A molybdenum dopant on a tantalum site (Mo_Ta) in Bi₃TaO₇ [C222₁] (sublattice concentration 1/4) was studied in r2SCAN (remark: doubtful: differences from other cells or methods may come from unequal k-meshes, smearings or other settings), where its largest spin moment on one atom equals 0.527 μB.

Within HSEsol, Cu₂NiO₃(010) [Pmmn] (film thickness 4.7 Å) (remark: not the ground state; doubtful) is found to have a largest spin moment on one atom of 1.476 μB.

Within r2SCAN, Y₃RuO₇ [C222₁] (remark: not the ground state) is found to have a largest spin moment on one atom of 1.783 μB.

UNI [P4/nmm] was studied in PBEsol, where its largest spin moment on one atom equals 1.923 μB.

Within LDA, Rb₁₉BaCu₄Sb₈ [Cm] (remark: doubtful) is found to have a largest spin moment on one atom of 0.000 μB.

Within r2SCAN, Cs₂IrCl₄Br₂(100) [I4/mmm] (film thickness 3.7 Å) is found to have a largest spin moment on one atom of 0.616 μB.

Within PBEsol, a lead dopant on a thallium site (Pb_Tl) (site 2 of 2) in CoTl₂GeO₆ [R3] (sublattice concentration 1/8) is found to have a largest spin moment on one atom of 2.617 μB.

V2CdBr6 [C2/m] was studied in HSE12 (remark: not the ground state), where its largest spin moment on one atom equals 2.741 μB.

Within PBEsol+U, NaFeO₆I(112̄0) [P312] (film thickness 10.0 Å) is found to have a largest spin moment on one atom of 3.646 μB.

Within PBEsol+SOC, HoOF [R-3m] is found to have a largest spin moment on one atom of 3.739 μB and a largest orbital moment on one atom, in size of 3.515 μB.

Within r2SCAN+rVV10, CoCrO₄ [C2/c] is found to have a largest spin moment on one atom of 2.579 μB.

GdSeO₃Cl [Pnma] was studied in HSE06, where its largest spin moment on one atom equals 6.920 μB.